First-principles data

Within MS0, a (0 1 0)-oriented surface of Al2Si2O7 (space group P21/c) (9.3 Å thick) is found to have an E_vac − E_VBM of 8.02 eV.
Ga3B15P16O2 (space group Cm) (dopants on nearby sites) was studied in HSE (remark: doubtful: it includes the strain energy of another functional's geometry), where its pair interaction energy E_int (negative values indicate attraction) equals -2.368 eV.
Within HSE, indium bismuthide (InBi) (space group P4/nmm) is found to have a D(E) averaged from about 0.4 eV below to about 0.4 eV above EF of 0.268 states/eV per atom.
Within r²SCAN, Y4Ni8AlGaGe6 (space group I-42m) is found to have a D(E) averaged from about 0.4 eV below to about 0.4 eV above EF of 0.572 states/eV per atom and a formation energy referenced to the P-4m2 phases of Y2Ni4GaGe3 and Y2Ni4AlGe3 of -0.410 meV/atom.
A neutral nickel antisite on the iridium site (Ni_Ir) in IrRh2NiAl4 (space group R-3m) (32-atom supercell, referenced to the pure elements) was studied in SevenNet-l3i5 (machine-learned potential), where its formation energy equals 0.46 eV.
Within PBEsol+U, Mn2Cr3AlSe8 (space group R-3m) is found to have a largest local spin magnetic moment μ_spin of 4.471 μB.
A neutral aluminum antisite on the titanium site (Al_Ti) in TiAl7 (space group Fm-3m) (supercell of 32 atoms, under aluminum-rich conditions) was studied in HSE (remark: doubtful: it includes the strain energy of another functional's geometry), where its formation energy equals 0.20 eV.
Within GGA-PBEsol, a slab cut parallel to the (010) plane of VMo3 (around 9 Å thick, {110} surface in the parent cubic setting, substitutional Nb on the outermost V sites) is found to have a calculated electronic band gap of 0.00 eV.
Within r²SCAN, vanadium replacing tungsten in TaW2Mo5 (space group I4/mmm) (1 of 8 replaced) is found to have a lattice parameter a of 6.331 angstrom, a c of 6.327 angstrom, an average of the 8 shortest interatomic distances from the doping site of 2.730 angstrom and a change in average atomic volume of -0.490 %.
Pt5InBi (space group P4/mmm) was studied in r²SCAN, where its D(E) averaged from about 0.4 eV below to about 0.4 eV above EF equals 0.361 states/eV per atom.
Within vdW-DF3-opt1, a (10-10)-oriented surface of LaAg3In2 (space group P63/mmc) (4.1 Å thick) (remark: doubtful: it includes the strain energy of another functional's geometry) is found to have a γ_surf of 1.00 J/m2.
Chlorine replacing oxygen (Cl_O) in Ba2SrRuO6 (space group R-3) (1 of 24 replaced) was studied in r²SCAN (remark: not the ground state), where its lattice parameter a equals 6.173 angstrom, its c equals 14.75 angstrom, its average distance from the dopant site to its nearest neighbor equals 2.451 angstrom and its change in average atomic volume equals 3.168 %.
A (1 1 0)-oriented surface of Ba3Mg2Zn (space group P4/mmm) (11.6 Å thick) was studied in HSE, where its E_vac − EF equals 2.42 eV.
Within optB88-vdW, CaZn3In (space group Fmm2) is found to have a D(E) averaged from about 0.4 eV below to about 0.4 eV above EF of 0.432 states/eV per atom.
The (110) surface of AgZn2Ga (space group P4/mmm) (4.8 Å film) was studied in GGA-PBEsol, where its E_vac − EF equals 4.50 eV.
A slab cut parallel to the (100) plane of KGeF3 (approximately 14 Å thick, indexed in the ordered unit cell, with Rb on the outermost K sites) was studied in r²SCAN, where its electron affinity (EA) equals 1.03 eV.
Within r²SCAN, germanium replacing phosphorus (Ge_P) in Rb4CdP2 (space group R-3m) (1 of 8 replaced) is found to have a lattice parameter a of 5.986 angstrom, a c of 28.01 angstrom, an average distance from the dopant site to its nearest neighbor of 2.533 angstrom and a change in average atomic volume of 1.768 %.
Y3In3SeS5 (space group Cm) was studied in GGA-PBEsol, where its density ρ equals 4.690 g/cm³, its avg. NN distance rNN equals 2.820 angstrom, its lattice parameter a equals 6.794 angstrom, its unit-cell edge length b equals 11.77 angstrom, its c equals 7.865 angstrom and its β angle of the conventional unit cell equals 106.7 °.
The (010) surface of LaScC (space group Pmmn) (13.7 Å film) was studied in r2SCAN+SOC, where its D(E) averaged from about 0.2 eV below to about 0.2 eV above EF equals 0.761 states/eV per atom.
Within r²SCAN, Mn substituting for Ru in Ta6CrRu (space group I4/mmm) (1 in 4) is found to have a lattice parameter a of 4.481 angstrom, a c of 13.16 angstrom, an average of the 8 shortest interatomic distances from the doping site of 2.688 angstrom and a change in average atomic volume of -0.464 %.
A neutral arsenic antisite on the indium site (As_In) (next to 4 Sb) in InAlAsSb (space group Cm) (32-atom supercell, referenced to the pure elements) was studied in rMS-RPBEl (remark: doubtful: it includes the strain energy of another functional's geometry), where its formation energy equals 1.04 eV.
Within r²SCAN, LaGa2 (space group Fd-3m) is found to have a lattice parameter a of 8.039 angstrom.
A (0001)-oriented surface of TaNb2Co9 (space group R-3m) (18.5 Å thick) was studied in MACE-MPA-0 (machine-learned potential), where its γ_surf equals 2.25 J/m2.
A (010) film of Ru2PtGa3 (about 13 Å thick ({110} on the underlying cubic axes)) was studied in r²SCAN (remark: doubtful), where its D(E) averaged from about 0.2 eV below to about 0.2 eV above EF equals 0.394 states/eV per atom.